{"formula": "single palladium atom on the (0001) face of magnesium", "xc": "r²SCAN+rVV10", "shortest interatomic distance to Mg at the top of the lowest hopping barrier [Å]": 2.49, "adatom height at the transition state of the easiest hop, relative to the clean surface's outermost atom [Å]": 1.59, "Hirshfeld spin moment (absolute value) of the diffusing adatom at the top of the lowest hopping barrier [Bohr magnetons]": 0.00}